First-principles data

formula & symmetry & system & functional & remark & hole-capture cross section of the +2 charge state at 300 K, direct multiphonon process [cm²] \\
\hline
monoclinic HfO$_2$ & P2$_1$/c & selenium substituting for oxygen (Se$_{\mathrm{O}}$), on O bonded to 3 Hf at 2.08 Å on average, magnetization 1 μB per cell at charge +3 and 0 μB per cell at charge +2 & DD-r2SCAN + one-dimensional multiphonon theory with HSE06 coupling & it has rearranged away from the named sites; one charge is never the lowest (negative U); the host also self-traps holes; other routes probably dominate; the repulsion is overstated; such values missed their lab check badly, and real capture can be far faster & 1.4e-23 \\